Formula	Symmetry	System	Method	Remark	Result
amorphous In-Ga-Zn-O (In:Ga:Zn = 2:2:1)	-	O atom (neighbours Ga at 1.84 Å (which has 4 O), Ga at 1.87 Å (4 O), Ga at 1.88 Å (4 O); 2.75 Å from the defect) at interstitial H (charge -1; as H on metal; nearest metals Ga at 1.8 Å, Zn at 1.9 Å, In at 2.0 Å, Ga at 3.3 Å and Zn at 3.7 Å)	r2SCAN ΔSCF	not checked against measurements; a learned potential made the glass; usually not the lowest form at this charge; without the cell's charged background, about 0.2 eV higher per unit of positive charge	O 1s core-level binding energy shift relative to the O average in the defect-free film 0.81 eV
O(2×1)/Mo(110) with threefold-hollow adsorption at θ_O = 0.5	-	Zr atom (bonded to 4 N, and to 2 O of the surface) of intact adsorbed Zr(NMe2)4, at a coverage of 0.89/nm²	r2SCAN on r2SCAN+rVV10 geometries	partly dissociated, with a bond stretched by over 18%	ground-state partial charge on Zr from Bader analysis 2.44 e; Zr Bader charge (core-hole state, incl. hole charge) 2.22 e; number of electrons gained by the adsorbate on core-hole formation from Bader analysis, which overestimates the charge transfer 0.89
β-Si$_{3}$N$_{4}$(0001) bearing 6.0 NH$_{2}$ groups and 6.0 NH groups per nm²	-	reaction N-H* + ZnEt2 → N-ZnEt* + C2H6 (first ligand exchange), slab model with a 1.50 nm² lateral cell	transition-state theory on r2SCAN+rVV10	this method missed its lab check on barriers	lg(k/s⁻¹), adsorbed state → TS, at 300 °C 2.3; lg(k/s⁻¹), adsorbed state → TS, at 400 °C 3.9
alpha-quartz SiO$_{2}$	-	$\mathrm{Sb_{Si}}$, net spin moment: 1 μB for charge 0, 0 μB for charge -1, metastable defect configuration for charge 0	DFT-r2SCAN	such values missed their lab check	Franck–Condon energy E$_{FC}$ in final charge state 0, from the ground-state geometry of initial charge state -1 1.30 eV; Huang-Rhys parameter for charge state 0, from the relaxed geometry of charge state -1 49; effective vibrational quantum ħΩ at charge 0 along the generalized coordinate Q between charge states 0 and -1 21 meV; Franck–Condon energy E$_{FC}$ in final charge state -1, from the ground-state geometry of initial charge state 0 1.48 eV; Huang-Rhys parameter for charge state -1, from the relaxed geometry of charge state 0 46; effective vibrational quantum ħΩ at charge -1 along the generalized coordinate Q between charge states 0 and -1 27 meV
1T-NiTe2	P-3m1	r2SCAN structure	HSE06 + Boltzmann transport with a constant relaxation time	the same calculation in r2SCAN missed its lab check on Hall coefficients for a constant mean free path; without dispersion, so weakly bound layers or chains may lie too far apart; a component's sign depends on the scattering that is assumed	ordinary low-field Hall coefficient R$_{H}$ for B ∥ a at 295 K (negative for electrons) -1.72 ×10⁻¹⁰ m³/C; normal Hall coefficient at 295 K in a weak magnetic field parallel to c (negative for n-type conduction) -3.08 ×10⁻¹⁰ m³/C; low-field ordinary Hall constant at 295 K, averaged over field directions (positive if hole-like) -2.17 ×10⁻¹⁰ m³/C
a free-standing (010) film of 6 cation layers cut from monoclinic (P21/c) HfO2	-	with 3 H2O taken up on each face per 26 Å² cell	one-shot HSE06 on r2SCAN+rVV10 orbitals and geometries	not checked against measurements	energy with respect to the bulk monoclinic (P21/c) phase and isolated H$_{2}$O at 0 K -112.3 meV per cation
V_N near the Si$_{3}$N$_{4}$/Al$_{0.25}$Ga$_{0.75}$N interface on the polar faces of Al$_{0.25}$Ga$_{0.75}$N	-	1.4 Å into the amorphous Si3N4 from interface 2, the N face, (000-1), of Al0.25Ga0.75N against Si3N4, total charge +2, reaction: H in the N vacancy → the vacancy + H on a nearby anion	DFT-r2SCAN	one path at one site in one model; not checked against measurements	activation barrier in the forward direction 1.10 eV; activation energy for the reverse reaction, E$_{a}$,r 2.46 eV; reaction energy, ΔE -1.36 eV
SiH$_{3}$/NiSi$_{2}$(111) adlayer system with Si termination	-	slab area 1.15 × 10⁻¹⁴ cm² per cell	rev-vdW-DF2	-	eΦ at an adsorbate coverage of 5.2 per nm² 4.68 eV; average QTAIM (Bader) charge per adsorbate at 5.2 nm⁻² 0.08 e; eΦ at an adsorbate coverage of 6.1 per nm² 4.69 eV; average QTAIM (Bader) charge per adsorbate at 6.1 nm⁻² 0.07 e; eΦ at an adsorbate coverage of 6.9 per nm² 4.69 eV; average QTAIM (Bader) charge per adsorbate at 6.9 nm⁻² 0.07 e